First-principles data

Within transition-state theory on optB88-vdW//r2SCAN+rVV10 (no better than guessing on published processes), the initial uptake of tricarbonyl(trimethylenemethane)ruthenium after the inhibitor aniline (100 Pa; a layer with a one-molecule gap in each cell wherever it stays) on bare Ru(0001) versus hydroxylated monoclinic ZrO2(-111), with 4.5 bridging OH per nm² (precursor at 10 Pa) (remark: r2SCAN+rVV10 missed its lab check on sticking probabilities; first steps on ideal surfaces, not a film's selectivity; the limits are for a further step that takes 1 s or no time; this approach missed its lab check on selectivity; uptake on Ru(0001) may be too high) is found to have a lower estimate of log10 of the relative uptake rate, Ru(0001) vs. ZrO<sub>2</sub>, at T = 150 °C of 0.0 and an upper estimate of log10 of the uptake rate on Ru(0001) relative to ZrO<sub>2</sub> at 150 °C of 12.8.